First-principles data

At the DFT (PBEsol) level, the (010) facet of Sr$_3$Fe$_2$O$_5$ (strontium iron oxide) (Immm) (d$_{slab}$ = 5.7 Å) shows a ⟨d$_{NN}$⟩ of 2.067 Å, a slab thickness d between the centres of the outermost atoms of 4.127 Å and a shortest interatomic distance of 1.840 Å.